ωB97M-V//ωB97X-D3(BJ) predicts that the gas-phase dissociative electron attachment e⁻ + NMe2Pr → nPr⁻ + NMe2 (parent molecule: N,N-dimethylpropylamine) (remark: not checked against measurements) has a 0 K thermochemical limit for the reaction of 3.35 eV.

ωB97M-V/SMD//B3LYP-D4 gives the first transition state in the aqueous cleavage of the Si-O bond of SiF2-O in the ring SiF2O(SiH2O)2 (a cluster model of strained SiO2) by F⁻ (3 further explicit waters, etchant at 1 mol/L, associative path; at this point: Si-F forms) a Wiberg bond index (WBI) for the Si-O bond to the departing group of 0.73, a charge of the central Si in Knizia's intrinsic atomic orbital scheme of 2.02 e, an intrinsic atomic orbital (IAO) charge of the departing oxygen of -1.02 e and a WBI of the forming Si–F bond of 0.16.